Computed values

Compound; Space group; System; Method; Result
In3Bi; #225; -; RPBE; volume 30 Å³/atom
ordered Ta0.5Nb0.5W; #216; pressure: 3 GPa; PW91; volume 17 Å³/atom
ordered RbBr0.5I0.5; #123; -; HSE06@PBE; calculated smallest direct gap 4.310 eV
zincblende GeC; -; under biaxial strain of +2% in the (001) plane, other dimensions fixed; r²SCAN; calculated band gap 1.7 eV
ScZnAlO4; R3m; -1% biaxial strain in the (0001) plane; PET-OMAD-S (machine-learned potential); volume 11 Å³/atom
CaCdF4; #123; -; revPBE; hole mass (harmonic mean over directions) 2.080 m_e
ordered RuGe0.5Si0.5; #4; +1.5% uniaxial deformation along [010]; PBE; "longest distance from Ru to its first shell of neighbours 2.991 Å; mean transverse strain -0.531 %"
GeS; -; 2D form, +1.5% in-plane biaxial strain; PBE; "mean distance to the nearest neighbour 2.419 Å; height between the outermost atoms 2.544 Å; shortest distance from S to its first shell of neighbours 2.419 Å; longest distance from S to its first shell of neighbours 2.479 Å"
Zr2HfSnTe8; -; 2D form, +1.6% in-plane biaxial strain; r²SCAN; density of states within about 0.2 eV of the Fermi level 0.276 states/eV per atom
LaYSc2O6; P4/mmm; -; MACE-MPA-0 (machine-learned potential); volume 13 Å³/atom
Ba2SrTi3O9; #99; -; revPBE; hole mass (harmonic mean over directions) 1.335 m_e
Mg2Cd3Zn3O8; #156; +2.4% uniaxial deformation along [0001]; PBEsol; volume 13 Å³/atom